Computed values

crystal & space group & method & atomic volume [A^3/atom] \\
\hline
MoRu2RhAl2 & P4mm & r2SCAN & 14 \\